AlN(10-10), with one NH2 on each top Al and one H on each top N, reaction N-H* + Ti(NMe2)4 → N-Ti(NMe2)3* + HNMe2 (first ligand exchange), 0.93 nm² cell
functional: RPBE//r2SCAN+rVV10
remark: r2SCAN+rVV10 missed its lab check on barriers; other bonds change too
activation barrier (from the adsorbed state): 1.31 eV
transition-state energy (relative to the separated reactants): 1.95 eV
reverse barrier (from an intermediate): 0.27 eV

a-InGaZnO (In:Ga:Zn = 2:1:3), O atom (bonded to 2 In and 2 Zn at 2.03 to 2.15 Å), defect-free, melt-quenched sample 5
functional: HSE06 on r2SCAN geometries
remark: such values missed their lab check; a learned potential made the glass
quadrupole coupling C_Q of ¹⁷O: 2.36 MHz

orthorhombic MoO3, substitutional gold impurity at the molybdenum site (Au_Mo)
functional: DD-RSH-CAM
remark: spin-orbit coupling matters here, and is left out; less sure for a partly filled d or f shell; an unsure finite-size correction; the carriers may be the host's own; a charge may not be stable
transition level above valence band (-4/-5): 4.15 eV
transition level below conduction band (-4/-5): 0.51 eV

adsorbate-free GaN(10-10), ordered monolayer of the phosphonic acid C12H27O3P (R-PO(OH)2 → RPO3H* + H*, R = dodecyl, H* on a surface anion), coverage 4.06 molecules nm⁻², 2 per surface cell
functional: r2SCAN+rVV10 on rev-vdW-DF2 geometries
remark: not checked against measurements; protons moved, so the layer isn't quite the equation's product
reaction energy per molecule (from the uncoated surface and the gas, negative if favourable): -5.53 eV

bare GaAs(110), etch step *GaCl + Cl2(g) → *GaCl-Cl + Cl (on 1 As), where Cl is shared with Ga (Cl2 splitting its Cl-Cl bond; once the site has reacted with 1 Cl2), 1.35 nm² cell
functional: r2SCAN+rVV10
remark: the molecule first splits at other atoms; the saddle covers only a later part of the step; charges from the smooth valence density
Bader charge of the reacting Ga atom at the transition state: 1.07 e
Bader charge of the reacting As atom at the transition state: -0.06 e

reaction Zr(N(CH3)2)3(Cp)* + H* → Zr(N(CH3)2)3* + CpH* on Al-terminated D023-ZrAl3(110)
functional: harmonic transition-state theory on RPBE//rev-vdW-DF2
remark: a lower path, on which other bonds change too, may exist; a lower minimum lies just before the saddle
log10 of the forward rate constant in s⁻¹ (200 °C, per site at unit coverages): -5.2
log10 of the forward rate constant in s⁻¹ (300 °C, per site at unit coverages): -2.2
log10 of the forward rate constant in s⁻¹ (400 °C, per site at unit coverages): -0.1

a-InGaZnO (In:Ga:Zn = 2:1:2), O atom (neighbours Ga at 1.89 Å (which has 5 O), Zn at 2.07 Å (3 O), Zn at 2.07 Å (4 O), Zn at 2.12 Å (5 O), Zn at 2.32 Å (4 O); 3.16 Å from the defect) at an O vacancy (charge 0; the missing O was bonded to 1 Ga and 3 Zn; nearest metals Zn at 1.2 Å, Ga at 1.9 Å, Zn at 2.3 Å, Zn at 2.6 Å and Zn at 3.6 Å)
functional: LAK ΔSCF on r2SCAN geometries
remark: not checked against measurements; a learned potential made the glass
core-level O 1s binding-energy shift (relative to its element's mean in the defect-free film): 0.00 eV

polar o-Hf0.5Zr0.5O2 with 3.12% of the cations replaced by Sr and 1.56% of the O sites left vacant as compensation, Zr16Hf15SrO63 SQS supercell, one configuration, matched to the polar phase's (111) plane at +2% biaxial strain, own lowest-energy orientation
functional: PBEsol
remark: not checked against measurements
calculated band gap (counting any defect levels): 3.6 eV

TiN in Fm-3m, cleavage through a sheet of Mn on Ti sites in the (100) plane, 2.79 Mn per nm² or 1 per 4 primitive cells of the plane, neutral cell, cut between atomic planes 2.12 Å apart, with Ti and N outermost on both sides
functional: r2SCAN
largest atomic magnetic moment (at a rigid opening of 0.25 Å): 3.95 μB
largest atomic magnetic moment (at a rigid opening of 0.38 Å): 3.96 μB
largest atomic magnetic moment (at a rigid opening of 0.45 Å): 3.96 μB
largest atomic magnetic moment (at a rigid opening of 0.65 Å): 3.96 μB
largest atomic magnetic moment (at a rigid opening of 0.9 Å): 3.95 μB
largest atomic magnetic moment (at a rigid opening of 1.4 Å): 3.93 μB

fluorinated m-HfO2(-111), F areal density 18.3 × 10¹⁴ cm⁻², reaction HfCl3* + F* + SiCl4(g) → HfCl4* + SiFCl3(g) at a top Hf atom (originally bonded to 6 F; already out on the surface, 6.3 Å from its lattice site), restructured surface, 1.31 nm² supercell
functional: ωB97M-V//r2SCAN+rVV10
remark: not checked against measurements; a state may be metastable; includes a rearrangement of the surface; the surface has many rebuilt forms, and lower ones may exist; the surface is metastable, as it has a lower form
reaction energy of the ligand's uptake: -0.01 eV

amorphous Ga-Zn-O with Ga:Zn = 5:1, O atom (bonded to 3 Ga; 3.86 Å from the defect) (the higher in shift of 2 such) at an O vacancy (charge 0; the missing O was bonded to 3 Ga; nearest metals Ga at 1.5 Å, Ga at 1.7 Å, Ga at 2.9 Å, Ga at 3.0 Å and Zn at 3.5 Å)
functional: r2SCAN
remark: not checked against measurements; a learned potential made the glass; with the core hole its sign may differ
initial-state O 1s binding-energy shift (relative to its element's mean in the defect-free film): 0.24 eV
initial-state O 1s binding-energy shift (relative to the same atom without the defect): 0.08 eV

tantalum nitride (TaN) in No. 187, interstitial bromine (Br_i) diffusion, kick-out configuration with Br in place of N at the energy minimum, transport along the fastest axis [001], HBr/H2 atmosphere with 1 bar of each gas, hypothetical dilute solution with no compound forming
functional: r2SCAN + harmonic transition-state theory
remark: not checked against measurements; the small cell strains the interstitial, raising its energy; the small cell strains the saddle, raising its energy; a lower path may have been missed; reaching this path from the most stable site may cost more
log10 of the permeability in atoms/(m s) (100 °C): -223.0
log10 of the permeability in atoms/(m s) (400 °C): -116.0
log10 of the permeability in atoms/(m s) (800 °C): -66.5